wurtzite aluminum nitride in P63mc, No. 186, titanium at the aluminum position complexed with magnesium at the aluminum position, charge -1, spin 1/2, about Cs symmetry, nucleus: Al with 4 N at 1.84 to 1.90 Å, 3.12 Å from the atom with the most spin, mean of 2 alike by r²SCAN on HSE06 geometries (remark: the isotropic part lacks core polarization) => isotropic component of the aluminum-27 hyperfine interaction 8.35 MHz, ²⁷Al anisotropic hyperfine constant b (A∥ = a + 2b) 0.92 MHz
alpha-Al2O3 in R-3c, C on O's site next to Ga on Al's site, charge +1, spin 1/2, about C1 symmetry, nucleus: Al with 5 O at 1.87 to 2.01 Å and 1 C at 1.94 Å, 1.94 Å from the atom with the most spin by HSE06 (remark: this charge is never the stable one; the isotropic part lacks core polarization) => isotropic component of the aluminum-27 hyperfine interaction -32.2 MHz, ²⁷Al anisotropic hyperfine constant b (A∥ = a + 2b) 0.84 MHz